Simulation summary

1. Al3Pt5La2 in No. 72: DFT (r2SCAN) resistivity times mean free path along worst axis 30.4 ×10⁻¹⁶ Ω m²
2. Cu2Co2Ca3P4 in No. 164: DFT (r2SCAN) resistivity times mean free path along worst axis 289 ×10⁻¹⁶ Ω m²
3. IrPdAs in P4/nmm: DFT (r2SCAN) resistivity times mean free path along worst axis 43.4 ×10⁻¹⁶ Ω m²
4. Sc2SiSe in No. 63: DFT (r2SCAN) resistivity times mean free path along worst axis 45.0 ×10⁻¹⁶ Ω m²
5. Cu2Zn3 in Imma: DFT (r2SCAN) resistivity times mean free path along worst axis 13.4 ×10⁻¹⁶ Ω m²
6. Pt2Ti2Mg in No. 127: DFT (r2SCAN) resistivity times mean free path along worst axis 35.3 ×10⁻¹⁶ Ω m²
7. Pd14NbSb in No. 123: DFT (r2SCAN) resistivity times mean free path along worst axis 15.2 ×10⁻¹⁶ Ω m²
8. Ga2Ti5Te2 in No. 64: DFT (r2SCAN) resistivity times mean free path along worst axis 82.9 ×10⁻¹⁶ Ω m²
9. Rh4Ca2GeP3 in No. 115: DFT (r2SCAN) resistivity times mean free path along worst axis 55.7 ×10⁻¹⁶ Ω m²
10. Al3Rh2NiTi2Hf in No. 38: DFT (r2SCAN) resistivity times mean free path along worst axis 177 ×10⁻¹⁶ Ω m²
11. Ni2In-type europium(II) hydride: DFT (r2SCAN) resistivity times mean free path along worst axis 200 ×10⁻¹⁶ Ω m², spin polarisation of current 100 %
12. Zr2PTe in R3m: DFT (r2SCAN) resistivity times mean free path along worst axis 14.6 ×10⁻¹⁶ Ω m²
13. In15Mg4Ca in No. 123: DFT (r2SCAN) resistivity times mean free path along worst axis 14.4 ×10⁻¹⁶ Ω m²
14. BaSn2Bi3 in Pmmn: r2SCAN+rVV10 resistivity times mean free path along worst axis 136 ×10⁻¹⁶ Ω m²
15. AlPt4Eu2Si3 in No. 115: DFT (r2SCAN) resistivity times mean free path along worst axis 32.7 ×10⁻¹⁶ Ω m²
16. Ag2CaGe2 in No. 139: DFT (r2SCAN) resistivity times mean free path along worst axis 18.6 ×10⁻¹⁶ Ω m²
17. ZnAu2Sr4 in No. 166: DFT (r2SCAN) resistivity times mean free path along worst axis 20.7 ×10⁻¹⁶ Ω m²
18. Ga2AuZr2 in No. 127: DFT (r2SCAN) resistivity times mean free path along worst axis 61.6 ×10⁻¹⁶ Ω m²
19. GeTaSe4 in No. 12: r2SCAN+rVV10 resistivity times mean free path along worst axis 105 ×10⁻¹⁶ Ω m²
20. Ag2CuSr8 in No. 8: DFT (r2SCAN) resistivity times mean free path along worst axis 56.9 ×10⁻¹⁶ Ω m², spin polarisation of current 6 %
21. AlZnMg6 in No. 187: DFT (r2SCAN) resistivity times mean free path along worst axis 15.7 ×10⁻¹⁶ Ω m²
22. Ni2YLa2 in No. 127: DFT (r2SCAN) resistivity times mean free path along worst axis 21.8 ×10⁻¹⁶ Ω m²
23. LaAg2 in Cmcm: DFT (r2SCAN) resistivity times mean free path along worst axis 18.5 ×10⁻¹⁶ Ω m²
24. Zr5ZnBi3 in P63/mcm: DFT (r2SCAN) resistivity times mean free path along worst axis 31.3 ×10⁻¹⁶ Ω m²